First-principles data

Compound  Symmetry  System  Method  Calculated band gap [eV]
Ni4LuAs2(001)  No. 136  slab thickness = 7.4 Å  PBEsol  0.00